DFT results

Compound	Space group	Theory	Shear modulus [GPa]	Modulus of elasticity in tension [GPa]
Ti2ReIr	Fm-3m	r²SCAN	133	338